First-principles data

When BiHgOS (No. 12) is calculated with r2SCAN+D4, the density is 9.04 g/cm³ and the energy above competing phases is 14 meV/atom.